Calculated properties

low-density a-InGaZnO4 (ρ = 5.53 g/cm³), O atom (bonded to 1 Ga and 2 Zn; 3.23 Å from the defect) at interstitial H (charge -1; as H on metal; nearest metals Zn at 1.7 Å, Zn at 1.7 Å, Ga at 3.3 Å, Zn at 3.5 Å and In at 3.7 Å) by LAK on r2SCAN geometries (remark: such values missed their lab check; a learned potential made the glass; usually not the lowest form at this charge) → quadrupole coupling C_Q of ¹⁷O 5.25 MHz
a-InZnO (In:Zn = 1:3), O atom (bonded to 1 In and 4 Zn; 2.91 Å from the defect) at an O vacancy holding two H (charge +2; as one H on metal and a hydroxyl; the missing O was bonded to 1 In and 3 Zn; nearest metals Zn at 2.0 Å, Zn at 2.3 Å, Zn at 2.4 Å, In at 2.4 Å and Zn at 3.2 Å) by DFT (r2SCAN) (remark: such values missed their lab check; a learned potential made the glass) → quadrupole coupling C_Q of ¹⁷O 1.66 MHz, field-gradient asymmetry η 0.76